Simulation summary

Q: What does transition-state theory on optB88-vdW//r²SCAN+rVV10 (no better than guessing on published processes) give for the initial uptake of tricarbonyl(trimethylenemethane)ruthenium after the inhibitor bis(dimethylamino)dimethylsilane (100 Pa; a layer with a one-molecule gap in each cell wherever it stays, which leaves SiOCH with none) on bare Pt(111) vs. methylated amorphous SiO2 standing in for SiOCH, σ(Si-CH3) = 2.8 nm⁻², σ(OH) = 1.4 nm⁻² (precursor at 10 Pa) (remark: r2SCAN+rVV10 missed its lab check on sticking probabilities; first steps on ideal surfaces, not a film's selectivity; one patch of a glass that a learned potential made; the slab may have a lower form; this approach missed its lab check on selectivity; uptake on Pt(111) may be too high; uptake on SiOCH may be too low)?
A: The log10 of the uptake rate on Pt(111) over that on SiOCH (150 °C) is 8.2.